Computed values

With PET-OMat-S (machine-learned potential), we obtain for Ta3Cr (P4/mmm) ((100) biaxial strain, ε = +1%) a volume of 17 Å³ per atom. With optB88-vdW, we obtain for LaTi2Pd2 (Fmmm) a calculated band gap of 0.0 eV. With PBEsol, we obtain for Ge5S4Te (R-3m) (remark: without LO-TO splitting) a highest zone-center phonon of 247 cm⁻¹. With HSE06, we obtain for Sr2CuZnO4 (P4/mmm) ((001) biaxial strain, ε = -1%) a volume of 16 Å³ per atom.